When a germanium–lithium defect pair (Ge_Ga–Li_Ga) in GaN (gallium(III) nitride) (net spin 1 μB at charge 0 and 0 μB at charge -1) is calculated with HISS (remark: such values missed their lab check), the vertical emission energy for radiative capture of an electron by the defect in charge state 0 is 1.90 eV, the vertical defect-to-conduction-band transition energy, initial charge -1 is 3.67 eV, the vertical transition energy for radiative hole capture, initial charge state -1 is 0.39 eV and the vertical photoionization energy for hole emission from charge state 0 is 2.16 eV. We ran hybrid DFT (HSE06) on a platinum atom occupying an aluminum lattice site in α-aluminium oxide (R-3c) (net spin 1 μB at charge +2 and 0 μB at charge +1) (remark: such energies were too low in their lab check) and found that its vertical emission energy for radiative capture of an electron by the defect in charge state +2 is 6.99 eV and its vertical photoionization energy for hole emission from charge state +2 is 1.12 eV. We ran DD-r²SCAN on a nitrogen–vacancy defect pair (N_C–V_Si) in 4H-carborundum (on the hexagonal site of C and the quasi-cubic site of Si, net spin 1 μB at charge -2 and 0 μB at charge -3) (remark: such values missed their lab check) and found that its vertical emission energy for radiative capture of an electron by the defect in charge state -2 is 0.20 eV, its vertical defect-to-conduction-band transition energy, initial charge -3 is 1.02 eV, its vertical transition energy for radiative hole capture, initial charge state -3 is 2.48 eV and its vertical photoionization energy for hole emission from charge state -2 is 3.30 eV. When a titanium–nitrogen defect pair (Ti_Hf–N_i) in monoclinic hafnium dioxide (net spin 1 μB at charge -2 and 0 μB at charge -3, in a metastable form at charge -2) is calculated with hybrid DFT (HSE06) (remark: one charge is never the lowest (negative U); the same atoms are lower as another defect; such energies were too low in their lab check), the vertical emission energy for radiative capture of an electron by the defect in charge state -2 is 1.24 eV and the vertical defect-to-conduction-band transition energy, initial charge -3 is 4.70 eV. We ran hybrid DFT (HSE06) on a lanthanum–vacancy defect pair (La_Zr–V_O) in ordered Hf0.5Zr0.5O2 (Pc) (on the O site with 1 Hf + 2 Zr neighbours at a mean 2.11 Å, net spin 1 μB at charge -2 and 0 μB at charge -3) (remark: one charge is never the lowest (negative U); the host also self-traps holes; such energies were too low in their lab check) and found that its vertical transition energy for radiative hole capture, initial charge state -3 is 4.37 eV. When a gold–tin defect pair (Au_Si–Sn_Si) in Si (elemental silicon) (net spin 2 μB at charge +1 and 1 μB at charge 0) is calculated with hybrid DFT (HSE06) (remark: the spin is unsure; such energies were too low in their lab check), the vertical emission energy for radiative capture of an electron by the defect in charge state +1 is 0.67 eV, the vertical defect-to-conduction-band transition energy, initial charge 0 is 0.96 eV, the vertical transition energy for radiative hole capture, initial charge state 0 is 0.18 eV and the vertical photoionization energy for hole emission from charge state +1 is 0.47 eV.